- low-density a-InGaZnO4 (ρ = 4.75 g/cm³), Zn atom (bonded to 4 O at 1.95 to 2.04 Å), defect-free, quenched sample 2: r2SCAN (remark: such values missed their lab check; a learned potential made the glass) C_Q (e²qQ/h) of ⁶⁷Zn -19.0 MHz, quadrupolar asymmetry parameter ηQ 0.63
- amorphous phase of In-Ga-Zn-O with 1:3:6 cation stoichiometry, Zn atom (bonded to 4 O; to 5 O without the defect; 2.51 Å from the defect) at an O vacancy holding one H (charge +1; as H on metal; the missing O was bonded to 2 Ga and 2 Zn; nearest metals Ga at 1.8 Å, Ga at 2.3 Å, Zn at 2.3 Å, Zn at 2.5 Å and Zn at 3.2 Å): HSE06 on r²SCAN geometries (remark: such values missed their lab check; a learned potential made the glass) C_Q (e²qQ/h) of ⁶⁷Zn 30.8 MHz